{"compound": "ordered Ba₁.₅Ca₀.₅Si", "space_group": "Ibam, orthorhombic", "system": "P_Si center", "method": "r2SCAN with HSE06 band edges", "remark": "further charges may be stable", "transition level above valence band (+1/0) [eV]": 0.34, "transition level below conduction band (+1/0) [eV]": 0.00}
{"compound": "Cu1 O1 Se1 Y1", "space_group": "P4/nmm, tetragonal", "system": "Y_Cu center", "method": "HSE06 hybrid DFT", "transition level above valence band (-1/-2) [eV]": 2.15, "transition level below conduction band (-1/-2) [eV]": 0.28}